Calculated properties

## Ag₄TeO₅ (C2/c)
r²SCAN results
hole mass (at 10° from c): 4.6 m_e
hole mass (along b): 5.8 m_e
hole mass (at 10° from the normal to the bc plane): 12 m_e

## TiSn6F16 (C2/c), 119Sn Mössbauer spectrum
r2SCAN+rVV10 results
mean isomer shift against CaSnO3 or SnO2: 3.70 mm/s